First-principles data

crystal & system & method & remark & result \\
\hline
Ti on Si's site near the interface of SiO2 on the polar faces of 4H-SiC & 1.3 Å into the 4H-SiC from interface 2, the C face, (000-1), of 4H-SiC against SiO2, at a site bonded to 4 C & HSE06 hybrid DFT & one site in one model & (+1/0) charge transition level above the VBM of 4H-SiC 0.16 eV; +1/0 defect level measured down from the conduction-band bottom of 4H-SiC 2.97 eV; +1/0 trap level above the valence band edge of amorphous SiO$_2$ 2.53 eV; (+1/0) charge transition level below the CBM of amorphous SiO$_2$ 4.94 eV \\
wet-chemical oxidation of silicon by an aqueous NH$_3$/H$_2$O$_2$ mixture as modeled at the Si-Si bond of the SiH$_2$(OH)-SiH$_3$ cluster & stepwise oxidation by 1 molar preassociated etchant with 3 added explicit waters & PBE0-D3(BJ)/SMD//B3LYP-D4 & this method missed its lab check & ΔG of the reactant complex vs. separated reactants (25 °C) 9.8 kJ/mol; relative Gibbs energy of TS1 (Si-O bond forming and H transfer, 25 °C, separated reactants taken as zero) 36.5 kJ/mol; Gibbs energy of the addition intermediate at 25 °C measured from the isolated reactants 34.7 kJ/mol; second transition-state free energy at 25 °C for silicon–oxygen bond formation with hydrogen transfer and cleavage of the Si–Si and O–O bonds, referenced to infinitely separated reactants 44.8 kJ/mol; relative Gibbs energy of the post-reaction complex (25 °C, separated reactants as zero) -499.5 kJ/mol \\
initially adsorbate-free Al(110) slab with Cl added at an areal density of 4.4 nm⁻² & recoil ejection of AlCl from the surface, kick along the outward normal to the group fragment of 1 Al and 1 Cl as a whole with ligands that it shared with its neighbours, which has 7 Al-Al, 1 Al-Cl and 1 Cl-Al bonds to the surface and whose Al lies 2.12 Å below the highest atom, 0.90 nm² cell at 0 K & r2SCAN meta-GGA & - & mean partial charge from Bader analysis on the aluminum attached to it before momentum transfer 0.16 e; mean partial charge from Bader analysis on the chlorine attached to it before momentum transfer -0.86 e \\
aqueous cleavage of the Si-Si bond of SiH(OSiH3)(SiH3)-SiH3 (a cluster model of silicon's native oxide) by water (helped by NH3) & microsolvated by 3 extra waters, 1 mol/L etchant, associative route & LC-ωPBE-D3(BJ)/SMD//B3LYP-D4 & this method missed its lab check; the change with temperature is unreliable & log10 of the pseudo-first-order Eyring rate constant per bond in s⁻¹ at 80 °C and 1 mol/L etchant 1.7 \\